We ran a model fitted to full electron-phonon transport (PBEsol, on bands fitted to HSE06's) on SnGeBr8 [F-43m] (carriers: electrons) and found that its optimal orientation-averaged n-type S²σ from a model fitted to full e-ph matrix elements is 2.4 μW/(cm K²).
We ran a model fitted to full electron-phonon transport (PBEsol, on bands fitted to HSE06's) on alpha-Ga2O3 [R-3c] (carriers: electrons) and found that its optimal orientation-averaged n-type S²σ from a model fitted to full e-ph matrix elements is 5.8 μW/(cm K²).
When BiSbS3 [Pnma] is calculated with a model fitted to full electron-phonon transport (PBEsol, on bands fitted to HSE06's, with spin-orbit coupling), the optimal orientation-averaged n-type S²σ from a model fitted to full e-ph matrix elements is 4.1 μW/(cm K²).
When K2Ge2O3 [R-3m] (carriers: both) is calculated with a model fitted to full electron-phonon transport (PBEsol, on bands fitted to HSE06's, with spin-orbit coupling), the optimal orientation-averaged n-type S²σ from a model fitted to full e-ph matrix elements is 3.9 μW/(cm K²).